Simulation summary

| Formula | Symmetry | Case | Method | K0 [GPa] | lab value |
|---|---|---|---|---|---|
| Ca2EuPt3P3 | No. 189 | - | r2SCAN+rVV10 | 105 | - |
| CeZr2O6 | P42/nmc | - | DFT (r2SCAN) | 176 | - |
| BaRh2Zn2B | No. 123 | - | DFT (r2SCAN) | 83 | - |
| BaCoN | No. 123 | - | r2SCAN+rVV10 | 84 | - |
| WZ indium phosphide | - | - | r2SCAN+rVV10 | 70 | InP (cubic, F-43m): bulk modulus = 71 GPa |
| Ag6Mo2O7ClF3 | P3m1 | - | DFT (r2SCAN) | 70 | - |
| Ce2EuO4 | Fd-3m | - | DFT (r2SCAN) | 98 | - |
| IrTa3S6 | No. 193 | no spin | DFT (r2SCAN) | 124 | - |